Simulation summary

γ-InSe, -1.2% biaxial strain in the (0001) plane / DFT-LDA / total energy per atom referenced to zero strain: 2.096 meV per atom / average of the two in-plane principal stresses (tension taken as positive): -1.017 GPa
TeSe$_{2}$ (space group R$\bar{3}$m), +1.5% uniaxial strain along [1-100], other dimensions held / optPBE-vdW / total energy per atom referenced to zero strain: 1.287 meV per atom / axial stress under uniaxial loading (tensile positive): 0.985 GPa
BaCa$_{3}$Zn$_{4}$Ge$_{4}$ (space group C2/m), -0.8% uniaxial strain along [001] / PET-OMAD-S (machine-learned potential) / total energy per atom referenced to zero strain: 0.588 meV per atom / axial stress under uniaxial loading (tensile positive): -1.045 GPa
Lu$_{3}$HfPd$_{4}$ (space group Cm), +1.6% uniaxial strain along [001], other dimensions held / PET-OMat-S (machine-learned potential) / total energy per atom referenced to zero strain: 2.470 meV per atom / axial stress under uniaxial loading (tensile positive): 2.356 GPa
NiSi$_{2}$ (space group Fm$\bar{3}$m), -2.25% biaxial strain in the (110) plane / CHGNet 0.3.0 (machine-learned potential) / total energy per atom referenced to zero strain: -1.152 meV per atom / average of the two in-plane principal stresses (tension taken as positive): -1.066 GPa
chalcostibite CuSbS$_{2}$, +1% uniaxial strain along [001], other dimensions held / DFT (PBEsol) / total energy per atom referenced to zero strain: 0.597 meV per atom / axial stress under uniaxial loading (tensile positive): 0.937 GPa
gamma-H4NBr (space group P4/nmm), +1.5% uniaxial strain along [100] / rVV10 / total energy per atom referenced to zero strain: 0.165 meV per atom / axial stress under uniaxial loading (tensile positive): 0.305 GPa
RbKZnSn (space group P21/m), +3.6% biaxial strain in the (001) plane, other dimensions held / DFT (PBEsol) / total energy per atom referenced to zero strain: 7.933 meV per atom / average of the two in-plane principal stresses (tension taken as positive): 0.894 GPa